Simulation summary

r2SCAN meta-GGA gives largely disordered AlBe on top of amorphous Al₂O₃, with 4.5 O/nm² at the interface (remark: a learned potential made the glass) a Φm,vac (separated metal slab) of 4.386 eV.
r2SCAN+rVV10 predicts that a film of P4/mmm TiAl(101) on P4₂/mnm SnO₂(101) (remark: this method failed a lab check: work of separation) has an ideal work of separation of 4.81 J/m2.
r2SCAN+rVV10 gives orthorhombic perovskite-type LaGaO₃(120) covered by Rh(111) (remark: this method failed a lab check: a work of adhesion's change between two substrates) an ideal work of separation of 1.62 J/m2, a work of adhesion (capped at twice the metal surface energy) of 1.62 J/m2 and a contact angle of 113 deg.
r2SCAN meta-GGA predicts that amorphous La₀.₇Si₀.₃O₁.₆₅/4H-SiC (remark: a learned potential made the glass) has a density ρ of the insulating film of 5.313 g/cc and an optical dielectric constant of the insulator of 3.626.
r2SCAN with HSE06 band edges gives NbAl3 on GaAs(001) (remark: this method failed its lab check) a Schottky barrier Φn of 0.27 eV and a Schottky barrier Φp of 0.96 eV.
r2SCAN+rVV10 predicts that Ga₂O₃(010) (β-gallia type) covered by Mo(110) (remark: the interface didn't stay intact; this method failed a lab check: a work of adhesion's change between two substrates) has an ideal work of separation of 2.93 J/m2, a work of adhesion (capped at twice the metal surface energy) of 2.93 J/m2 and a contact angle of 97 deg.
r2SCAN+rVV10 predicts that F-43m CdS(110) on P42/nmc ZrO2(100) has an ideal work of separation of 0.64 J/m2, a d_min (film–substrate) of 2.25 angstrom and a dipole-induced potential shift at the interface of 1.23 eV.
r2SCAN meta-GGA predicts that amorphous SiO₂/largely crystalline HfO₂ with a layer of Pb-Ce oxide containing 75% Pb and 25% Ce (remark: a learned potential made the glass) has a change in threshold voltage of -0.707 V, an additional thickness of 3.111 angstrom and an energy per cation relative to the crystalline oxide of -0.170 eV.
r2SCAN meta-GGA predicts that Te substituting for Si at the MoSi₂(110)/Si(111) interface (sheet concentration of 0.49×10¹⁴ atoms/cm²) (remark: an idealized interface; this method failed its lab check) has a change in n-type Schottky barrier height (doped − undoped) of -0.09 eV.
r2SCAN meta-GGA gives a NiAs/CdS(0001) Schottky contact an interfacial energy of 0.76 J/m2.
r2SCAN meta-GGA predicts that a Zr₃Ga₂/Ge(111) Schottky contact has an interfacial energy of -0.27 J/m2.
r2SCAN+rVV10 gives Ni(111) on ZrSiO4(100) (zircon structure) a vertical distance across the interface of 1.75 angstrom.
r2SCAN+rVV10 predicts that a film of C2/c Y₂SiO₅(20-1) on Im-3m Ta(110) (remark: an idealized interface; this method failed its lab check) has a static (relaxed-ion) inverse interfacial capacitance of 0.0 m²/F and an EOT increase with ions allowed to relax of 0.0 angstrom.
r2SCAN+rVV10 with HSE06 band edges gives a film of Pnnm CaBr₂(100) on R-3m Cs₂O(0001) a valence-band offset (CaBr₂ minus Cs₂O) of -4.96 eV and a conduction-band offset (CaBr₂ minus Cs₂O) of -1.34 eV.
r2SCAN with HSE06 band edges gives an YRh/CdTe(001) Schottky contact (remark: this method failed its lab check) a Schottky barrier Φn of -0.03 eV and a Schottky barrier Φp of 1.28 eV.
r2SCAN+rVV10 predicts that a film of P4₂/nmc HfO₂(100) on F-43m ZnS(100) has an ideal work of separation of 1.16 J/m2, a d_min (film–substrate) of 1.96 angstrom and a dipole-induced potential shift at the interface of -0.89 eV.